Calculated properties

According to HSE06 (relaxed in HSE06), a V_O+2H complex in a-InZnO (In:Zn = 1:5) (6 sampled sites that can trap electrons, Fermi level at the conduction band minimum) (remark: a learned potential made the glass; not checked against measurements) has a fraction of sites for which q = +2 is the stable charge state of 100 %.